Calculated properties

When Al2Hg9Ge4F24 (P-1, #2) (wavelength: 633, thickness: 10) is calculated with r2SCAN+D4, for the best-conducting or the mean polarisation (remark: above a zero of ε1 at 2.32 eV that is too damped to count), the lowest plasmon excitation energy (polarization-averaged or polarized along the best-conducting direction) is 4.68 eV.

We ran r2SCAN, for the best-conducting or the mean polarisation on Li2Na4GeSbS2 (P4_2/mcm, #132) and found that its lowest plasmon excitation energy (polarization-averaged or polarized along the best-conducting direction) is 3.07 eV.

When Tb8P2S7 (P-31m, #162) is calculated with r2SCAN, for the best-conducting or the mean polarisation, the lowest plasmon excitation energy (polarization-averaged or polarized along the best-conducting direction) is 1.94 eV.

We ran r2SCAN, for the best-conducting or the mean polarisation on Re2MoTi (I4/mmm, #139) (remark: above a zero of ε1 at 0.59 eV that is too damped to count) and found that its lowest plasmon excitation energy (polarization-averaged or polarized along the best-conducting direction) is 12.65 eV.

We ran r2SCAN, for the best-conducting or the mean polarisation on Ca2YC6 (I4/mmm) and found that its lowest plasmon excitation energy (polarization-averaged or polarized along the best-conducting direction) is 1.91 eV.

We ran r2SCAN, for the best-conducting or the mean polarisation on Cs2NaCu5Se6 (P-4m2) and found that its lowest plasmon excitation energy (polarization-averaged or polarized along the best-conducting direction) is 2.03 eV.

When BiO2 (P42/mnm) is calculated with r2SCAN, for the best-conducting or the mean polarisation, the lowest plasmon excitation energy (polarization-averaged or polarized along the best-conducting direction) is 1.54 eV.

When TaBa2O4 (I4/mmm, #139) is calculated with r2SCAN, for the best-conducting or the mean polarisation, the lowest plasmon excitation energy (polarization-averaged or polarized along the best-conducting direction) is 1.94 eV.

When TaAs4 (C2/c, #15) is calculated with r2SCAN+rVV10, for the best-conducting or the mean polarisation (remark: above a zero of ε1 at 1.01 eV that is too damped to count), the lowest plasmon excitation energy (polarization-averaged or polarized along the best-conducting direction) is 19.67 eV.

We ran r2SCAN, for the best-conducting or the mean polarisation on GaMg2 (Pnnm, #58) and found that its lowest plasmon excitation energy (polarization-averaged or polarized along the best-conducting direction) is 12.43 eV.

We ran r2SCAN, for the best-conducting or the mean polarisation on In3Li3Ge2 (P6_3/mcm, #193) and found that its lowest plasmon excitation energy (polarization-averaged or polarized along the best-conducting direction) is 12.49 eV.

When BaNb3O8 (Amm2) is calculated with r2SCAN, for the best-conducting or the mean polarisation, the lowest plasmon excitation energy (polarization-averaged or polarized along the best-conducting direction) is 1.39 eV.

We ran PBEsol, for the best-conducting or the mean polarisation on Ga3Mg6Li (P6_3mc, #186) (wavelength: 300, thickness: 10) and found that its lowest plasmon excitation energy (polarization-averaged or polarized along the best-conducting direction) is 11.84 eV.

We ran r2SCAN, for the best-conducting or the mean polarisation on IrK3B (P4/nmm, #129) and found that its lowest plasmon excitation energy (polarization-averaged or polarized along the best-conducting direction) is 2.67 eV.

When Ga9Cu37Si6 (R3m, #160) (wavelength: 633, thickness: 10) is calculated with PBEsol, for the best-conducting or the mean polarisation (remark: above a zero of ε1 at 0.63 eV that is too damped to count), the lowest plasmon excitation energy (polarization-averaged or polarized along the best-conducting direction) is 15.01 eV.

When Tb8P2Se7 (P-31m, #162) is calculated with r2SCAN, for the best-conducting or the mean polarisation, the lowest plasmon excitation energy (polarization-averaged or polarized along the best-conducting direction) is 1.79 eV.